Computed values

alpha-quartz SiO2, nearest-neighbor S_O–Zr_Si pair, spin magnetic moments of 1 and 0 μB in charge states +3 and +2, respectively, metastable in charge state +2 by DD-r²SCAN (remark: it has rearranged away from the named sites; an unsure charge correction) → mass-weighted displacement ΔQ between the charge states (+3/+2) 10.73 amu^½ Å, largest displacement of an atom between the charge states (+3/+2) 0.69 Å
tetragonal TiSrO3, point defect Rh_Ti, total magnetic moment 1 μB for q = 0 and 0 μB for q = -1 by HSE06 + one-dimensional multiphonon theory (remark: the carrier changes its orbital on the way; depends on the cell's size; may include a distortion of the host itself; from an extrapolated curve; other routes probably dominate; such values missed their lab check badly, and real capture can be far faster) → direct multiphonon capture cross-section at 300 K (hole capture at charge -1) 2.6e-16 cm², direct multiphonon capture cross-section at 150 K (hole capture at charge -1) 3.4e-16 cm², direct multiphonon capture cross-section at 450 K (hole capture at charge -1) 2.4e-16 cm², direct multiphonon capture coefficient at 300 K (hole capture at charge -1) 1.7e-09 cm³/s, activation energy of the capture cross-section near 300 K (hole capture at charge -1) -0.01 eV
rutile TiO2, point defect Co_Ti, charge 0, spin 1/2, about C1 symmetry, nucleus: O with 2 Ti at 1.87 to 2.07 Å and 1 Co at 1.89 Å, 1.89 Å from the atom with the most spin by r²SCAN on HSE06 geometries (remark: a lower, rearranged state exists; in a test radical the isotropic part was over 25% off the all-electron value) → isotropic ¹⁷O hyperfine coupling a -2.44 MHz, axial ¹⁷O hyperfine coupling b (A∥ = a + 2b) 5.60 MHz
perovskite SrTiO3:In,Nb (1 In_Ti + 1 Nb_Ti per 8 f.u.), most stable configuration found, fully relaxed, P1 symmetry, pseudocubic a ≤ b ≤ c by DFT-LDA (remark: not checked against measurements; omits the quantum motion that keeps real SrTiO3 non-polar; includes local shifts around the defects) → mean polar displacement of Ti along a 0.075 Å, mean polar displacement of Ti along b 0.015 Å, mean polar displacement of Ti along c 0.010 Å
near-interface Al-O bond in amorphous Al2O3/SnO(001), 1.5 Å into the amorphous Al2O3 from interface 1, total charge 0, reaction: Al-O + H2 → Al-H + H-O by r²SCAN+rVV10 (remark: one path at one site in one model; not checked against measurements) → energy of the initial state relative to the neutral site alone and H2 in the gas 0.24 eV, energy of the transition state relative to the neutral site alone and H2 in the gas 0.66 eV, energy of the final state relative to the neutral site alone and H2 in the gas 0.12 eV
amorphous Ga-Zn oxide (Ga:Zn = 2:1), O atom (bonded to 2 Ga and 1 Zn; 2.64 Å from the defect) at an O vacancy (charge +2; the missing O was bonded to 2 Ga and 1 Zn; nearest metals Zn at 2.4 Å, Ga at 2.5 Å, Ga at 2.8 Å, Ga at 2.9 Å and Zn at 3.3 Å) by r2SCAN meta-GGA (remark: such values missed their lab check; a learned potential made the glass; the sign means little, as η is near 1) → quadrupole coupling C_Q of ¹⁷O 4.77 MHz, field-gradient asymmetry η 0.92
Hhfac adsorbed on Al/Cu-terminated η2-CuAl(001) (axes b < c < a), Hhfac: hexafluoroacetylacetone (enol) by optB88-vdW//rev-vdW-DF2 (remark: the same calculation in rev-vdW-DF2 missed its lab check on binding energies) → harmonic free energy of adsorption at 10 Pa (200 °C) -1.73 eV, harmonic free energy of adsorption at 10 Pa (300 °C) -1.42 eV, harmonic free energy of adsorption at 10 Pa (400 °C) -1.12 eV
ZnTe, point defect Cd_Zn by HSE06 hybrid DFT → only stable charge 0.00 e